Calculations on the neutral point defect Cu_i in ordered Ge0.5Si4.5C in Pm, No. 6 (24 atoms per supercell) with PBEsol yield a maximum host-atom displacement Δr_max of 0.196 Å.
Calculations on the neutral point defect H_i in α-AlNaO2 in R-3m, No. 166 (52 atoms per supercell) with PBE yield a maximum host-atom displacement Δr_max of 0.116 Å.
With PBE+D3(BJ), we obtain for the neutral point defect H_i in ordered PbCl0.5I1.5 in P3m1, No. 156 (36 atoms per supercell) a maximum host-atom displacement Δr_max of 0.258 Å.
With PBEsol, we obtain for a neutral F interstitial in Cu2O in Pn-3m (24-atom cell) a maximum host-atom displacement Δr_max of 0.425 Å.
With PBE, we obtain for the neutral point defect B_i in γ′-Co3W (32 atoms per supercell) a maximum host-atom displacement Δr_max of 0.117 Å.
With PBEsol, we obtain for the neutral point defect Cu_i in InY3N4 in Pmmm, No. 47 (32 atoms per supercell) a maximum host-atom displacement Δr_max of 0.759 Å.
Calculations on a neutral Zr interstitial in ZrGeO4 in P4/nbm (24-atom cell) with r2SCAN yield a maximum host-atom displacement Δr_max of 2.781 Å.
Calculations on the neutral point defect O_i in HfMgO3 in R3c, No. 161 (40 atoms per supercell) with PBEsol yield a maximum host-atom displacement Δr_max of 0.631 Å.
Calculations on the neutral point defect Ga_i in CuAu-type In0.5Ga0.5As (32 atoms per supercell) with PBEsol yield a maximum host-atom displacement Δr_max of 0.091 Å.
Calculations on the neutral point defect S_i in ReMo3S4Te4 in Pm, No. 6 (24 atoms per supercell) with PBE+D3(BJ) yield a maximum host-atom displacement Δr_max of 0.348 Å.
Calculations on the neutral point defect O_i in rock-salt VC (32 atoms per supercell) with PBEsol yield a maximum host-atom displacement Δr_max of 0.417 Å.
With PBE, we obtain for the neutral point defect O_i in Cu (27 atoms per supercell) a maximum host-atom displacement Δr_max of 0.166 Å.
With PBEsol, we obtain for the neutral point defect Ge_i in Sn4GeS3Te2 in Cm, No. 8 (30 atoms per supercell) a maximum host-atom displacement Δr_max of 0.994 Å.
Calculations on the neutral point defect H_i in NbO2 in I41/a, No. 88 (24 atoms per supercell) with PBEsol yield a maximum host-atom displacement Δr_max of 0.359 Å.
With PBEsol, we obtain for the neutral point defect Y_i in Y2GaN3 in P3m1, No. 156 (24 atoms per supercell) a maximum host-atom displacement Δr_max of 2.019 Å.
Calculations on the neutral point defect O_i in α-quartz SiO2 in P3221, No. 154 (27 atoms per supercell) with PBEsol yield a maximum host-atom displacement Δr_max of 0.865 Å.
Calculations on a neutral N interstitial in ScAlN2 in R-3m (32-atom cell) with r2SCAN yield a maximum host-atom displacement Δr_max of 0.648 Å.
Calculations on the neutral point defect H_i in GaInCu2O4 in P-3m1, No. 164 (32 atoms per supercell) with PBEsol yield a maximum host-atom displacement Δr_max of 0.085 Å.
With PBE, we obtain for the neutral point defect Ca_i in PbCaB4C4 in I422, No. 97 (40 atoms per supercell) a maximum host-atom displacement Δr_max of 0.332 Å.
With r2SCAN, we obtain for the neutral point defect Cu_i in NbSi2C3 in I-4m2, No. 119 (30 atoms per supercell) a maximum host-atom displacement Δr_max of 0.269 Å.
With PBE, we obtain for the neutral point defect C_i in CoSi2 in I4/mmm, No. 139 (24-atom simulation cell, -1.2% equibiaxial strain parallel to (001)) a maximum host-atom displacement Δr_max of 1.464 Å.
Calculations on the neutral point defect H_i in SnS2 in Fd-3m, No. 227 (24 atoms per supercell) with PBEsol yield a maximum host-atom displacement Δr_max of 0.177 Å.
With PBE, we obtain for the neutral point defect P_S (site 3 of 4) in CrKP2S7 in C2, No. 5 (33 atoms per supercell) a maximum host-atom displacement Δr_max of 0.223 Å.
With PBEsol, we obtain for the neutral point defect Li_i in In2GeSiO7 in Cm, No. 8 (33 atoms per supercell) a maximum host-atom displacement Δr_max of 0.313 Å.
Calculations on the neutral point defect Sb_i in Ga3Sb2As in Imm2, No. 44 (30 atoms per supercell) with r2SCAN yield a maximum host-atom displacement Δr_max of 1.304 Å.
Calculations on the neutral point defect C_i in InHf2C MAX phase (32 atoms per supercell) with r2SCAN yield a maximum host-atom displacement Δr_max of 0.207 Å.
With PBEsol, we obtain for a neutral Li interstitial in In6As5Sb in P3m1 (36-atom cell) a maximum host-atom displacement Δr_max of 0.143 Å.
Calculations on a neutral B interstitial in α-Ti in P63/mmc (36-atom cell) with PBE yield a maximum host-atom displacement Δr_max of 0.124 Å.
With PBEsol, we obtain for the neutral point defect H_i in SnZn4SiO8 in I-4, No. 82 (28 atoms per supercell) a maximum host-atom displacement Δr_max of 0.247 Å.
With PBEsol, we obtain for the neutral point defect Cr_i in Cr2Rb3Cl9 in P63/mmc, No. 194 (28 atoms per supercell) a maximum host-atom displacement Δr_max of 0.224 Å.
Calculations on the neutral point defect Ga_i in AlGaIn2O6 in P-6m2, No. 187 (30 atoms per supercell) with PBEsol yield a maximum host-atom displacement Δr_max of 1.069 Å.
Calculations on the neutral point defect Mn_i in ZrMnO3 in R-3, No. 148 (40 atoms per supercell) with PBEsol yield a maximum host-atom displacement Δr_max of 0.508 Å.